With r2SCAN+U and HSE06, we obtain for YTiO3 (Cc) a highest electromechanical coupling k² in the thickness-shear mode of 3.1 %, a maximum effective transverse piezoelectric coefficient e_31,f of 0.92 C m⁻² and a highest piezoelectric harvester figure of merit of 4.4 GPa.
With r2SCAN+rVV10 and r2SCAN, we obtain for ordered Cd0.8Zn0.2Te (R3m, #160) a highest electromechanical coupling k² in the thickness-shear mode of 0.2 %, a maximum effective transverse piezoelectric coefficient e_31,f of 0.07 C m⁻² and a highest piezoelectric harvester figure of merit of 0.1 GPa.
Calculations on trilithium hexafluoroaluminate (Pna21, #33) with r²SCAN yield a highest electromechanical coupling k² in the thickness-shear mode of 1.2 %, a maximum effective transverse piezoelectric coefficient e_31,f of 0.19 C m⁻² and a highest piezoelectric harvester figure of merit of 0.56 GPa.
With r2SCAN+rVV10 and r2SCAN, we obtain for hafnium pentatelluride (Cm, #8) a highest electromechanical coupling k² in the thickness-shear mode of 11.6 %, a maximum effective transverse piezoelectric coefficient e_31,f of 1.96 C m⁻² and a highest piezoelectric harvester figure of merit of 3.9 GPa.
Calculations on ordered Mg0.5Hg0.5Se (Cm, #8) with r2SCAN+rVV10 and r2SCAN yield a highest electromechanical coupling k² in the thickness-shear mode of 4.0 %, a maximum effective transverse piezoelectric coefficient e_31,f of 0.39 C m⁻² and a highest piezoelectric harvester figure of merit of 1.3 GPa.
With r2SCAN+rVV10 and r2SCAN, we obtain for ordered CdTe0.25Se0.75 (P-43m, #215) a highest electromechanical coupling k² in the thickness-shear mode of 1.7 %, a maximum effective transverse piezoelectric coefficient e_31,f of 0.20 C m⁻² and a highest piezoelectric harvester figure of merit of 0.4 GPa.
With r²SCAN, we obtain for KLaSi(CN2)4 (P21212, #18) a highest electromechanical coupling k² in the thickness-shear mode of 0.3 %, a maximum effective transverse piezoelectric coefficient e_31,f of 0.13 C m⁻² and a highest piezoelectric harvester figure of merit of 0.32 GPa.
With r²SCAN, we obtain for strontium aluminate (P21, #4) a highest electromechanical coupling k² in the thickness-shear mode of 4.6 %, a maximum effective transverse piezoelectric coefficient e_31,f of 0.53 C m⁻² and a highest piezoelectric harvester figure of merit of 3.3 GPa.